{"compound": "Pt3V", "space_group": "Pm-3m", "experiment": "Pt3V (phase not stated): ordered moment 1 μB (for V, 1.7 K, atomically ordered)", "method": "optB88-vdW", "density of states within about 0.4 eV of the Fermi level [states/eV per atom]": 1.069, "spin polarisation near the Fermi level [%]": 63.86, "largest spin moment on one atom [μB]": 1.400}
{"compound": "infinite-layer CuCaO2", "method": "OFR2", "density of states within about 0.4 eV of the Fermi level [states/eV per atom]": 0.176}